When CN adlayer on the Ru(10-11) surface (surface cell area 0.93 nm²) is calculated with rev-vdW-DF2, the E_f/adsorbate (mean) at 1.1 per nm², gas references CH4, NH3 and H2 is 1.10 eV, the E_f/adsorbate (mean) at 2.2 per nm², gas references CH4, NH3 and H2 is 1.10 eV, the E_f/adsorbate (mean) at 3.2 per nm², gas references CH4, NH3 and H2 is 1.15 eV, the E_f/adsorbate (mean) at 4.3 per nm², gas references CH4, NH3 and H2 is 1.25 eV, the E_f/adsorbate (mean) at 5.4 per nm², gas references CH4, NH3 and H2 is 1.42 eV and the E_f/adsorbate (mean) at 7.6 per nm², gas references CH4, NH3 and H2 is 1.68 eV. We ran r2SCAN+rVV10//rev-vdW-DF2 on HCOO adlayer on the Mo(321) surface (surface cell area 1.11 nm²) (remark: a forced packing, past saturation) and found that its E_f/adsorbate (mean) at 12.6 per nm², gas references H2O, CH4 and H2 is 1.05 eV. We ran r2SCAN+rVV10//rev-vdW-DF2 on a layer of surface-bound NH2 on (131)-oriented C54-TiSi2 with silicon–titanium termination (unit cell with a < b < c) (surface cell area 1.11 nm²) (remark: not checked against measurements; at best metastable in rev-vdW-DF2; lies above a mixture of thinner and denser layers in rev-vdW-DF2) and found that its mean formation energy per adsorbate at 13.6 per nm², against NH3(g) and H2(g) is -0.33 eV.